First-principles data

Calculations on Li2BaHfSi2O8 (space group P-3) with HSE06 yield a magnetic moment per atom of 0.00 μB per atom. With r2SCAN+rVV10, we obtain for NaAcTe2 (space group Fm-3m) a magnetic moment per atom of 0.00 μB per atom. Calculations on ordered Cs<sub>0.5</sub>Li<sub>1.5</sub>CdSe<sub>2</sub> (space group Imm2) with r2SCAN yield a magnetic moment per atom of 0.00 μB per atom. Calculations on CsPdMoF6 (space group Imma) with r2SCAN yield a magnetic moment per atom of 0.11 μB per atom. With r2SCAN+rVV10, we obtain for RbIO<sub>3</sub> (rubidium iodate) (space group R3m) a magnetic moment per atom of 0.00 μB per atom. With r2SCAN, we obtain for LiTaS<sub>3</sub> (space group Cm) a magnetic moment per atom of 0.00 μB per atom. With r2SCAN, we obtain for LaScO<sub>3</sub> (lanthanum scandate) (space group R3c) a magnetic moment per atom of 0.00 μB per atom. With PBE+D3, we obtain for (S<sub>2</sub>Cl<sub>2</sub>)(POCl<sub>3</sub>) (space group P1) a magnetic moment per atom of 0.00 μB per atom. With r2SCAN, we obtain for Rb<sub>2</sub>BeTe<sub>2</sub> (space group Ibam) a magnetic moment per atom of 0.00 μB per atom. Calculations on Ce5AsTe2F8 (space group R3m) with r2SCAN+U (remark: the magnetic order is undecided) yield a magnetic moment per atom of 0.06 μB per atom. With r2SCAN, we obtain for K<sub>4</sub>SmZn<sub>3</sub> (space group P-3m1) (remark: 4f moments left out) a magnetic moment per atom of 0.00 μB per atom. With r2SCAN+rVV10, we obtain for Ruddlesden-Popper Sr<sub>3</sub>Mn<sub>2</sub>O<sub>7</sub> a magnetic moment per atom of 0.00 μB per atom. Calculations on Au (gold) with r2SCAN yield a magnetic moment per atom of 0.00 μB per atom. With r2SCAN, we obtain for YPtAl<sub>2</sub> (space group Cmcm) a magnetic moment per atom of 0.00 μB per atom. Calculations on Ni2RhPtSi2 (space group P-62m) with r2SCAN yield a magnetic moment per atom of 0.00 μB per atom. With r2SCAN+rVV10, we obtain for RbMgP (space group P6<sub>3</sub>/mmc) a magnetic moment per atom of 0.00 μB per atom. Calculations on NaReO<sub>4</sub> (sodium perrhenate) (space group F-43m) with r2SCAN yield a magnetic moment per atom of 0.00 μB per atom. Calculations on NaFe<sub>4</sub>Au<sub>3</sub>O<sub>12</sub> (space group Cc) with r2SCAN yield a magnetic moment per atom of 0.00 μB per atom. With r2SCAN, we obtain for Th (space group Fm-3m) a magnetic moment per atom of 0.00 μB per atom. With r2SCAN+rVV10, we obtain for BaPb<sub>2</sub>(CO<sub>3</sub>)<sub>2</sub>F<sub>2</sub> (space group R-3m) a magnetic moment per atom of 0.00 μB per atom. With r2SCAN, we obtain for Cs<sub>3</sub>TlCl<sub>6</sub> (space group F-43m) a magnetic moment per atom of 0.00 μB per atom. With r2SCAN+rVV10, we obtain for Na<sub>2</sub>V<sub>2</sub>OS<sub>2</sub> (space group I4/mmm) a magnetic moment per atom of 0.00 μB per atom. Calculations on Cs<sub>2</sub>NiCoO<sub>4</sub> (space group C2) with r2SCAN+U yield a magnetic moment per atom of 0.00 μB per atom. Calculations on RbCr<sub>5</sub>Se<sub>8</sub> (space group P2/m) with r2SCAN (remark: the magnetic order is undecided) yield a magnetic moment per atom of 1.07 μB per atom.